Computed values

At the r²SCAN level, an In atom (bonded to 4 O and 1 H; to 5 O without the defect; 2.26 Å from the defect) at an O vacancy holding one H (charge -1; as H on metal; the missing O was bonded to 2 In, 1 Ga and 1 Zn; nearest metals Zn at 1.6 Å, Ga at 2.2 Å, In at 2.4 Å, Ga at 3.1 Å and In at 3.3 Å) in amorphous InGaZnO4 (a-InGaZnO4) (remark: not checked against measurements; a learned potential made the glass; metals trap two of the electrons, and in HSE06 such forms are almost never as stable as charge +1; without the cell's charged background, about 0.2 eV higher per unit of positive charge; with the core hole its sign may differ) shows an In 1s binding energy shift without final-state effects, relative to the In average in the defect-free film of 0.46 eV and an initial-state In 1s core-level binding energy shift relative to the same atom in the defect-free structure of 0.87 eV.